Compound, System, Functional, Remark, "log₁₀ of the net reaction rate per surface site (s⁻¹) at 150 °C, side reactions ignored", "log₁₀ of the net reaction rate per surface site (s⁻¹) at 250 °C, side reactions ignored", "log₁₀ of the net reaction rate per surface site (s⁻¹) at 350 °C, side reactions ignored"
OH-terminated amorphous HfO2 (6.7 OH nm⁻²), "reaction O-H* + Hf(NMe2)4 → O-Hf(NMe2)3* + HNMe2 (Hf(NMe2)4 = tetrakis(dimethylamido)hafnium) at a full inhibitor layer of benzotriazole (bound by benzotriazole + OH* → C6H4N3* + H2O; 4.2 per nm²), less one molecule per cell,, cell footprint 1.19 nm², gas pressure set to 10 Pa", transition-state theory on ωB97M-V//r2SCAN+rVV10, "not checked against measurements; a lower path may exist; a surface atom is drawn up, over an unknown barrier; an unconfirmed saddle; one patch of a glass that a learned potential made; with estimated vibrations", -23.6, -20.1, -17.8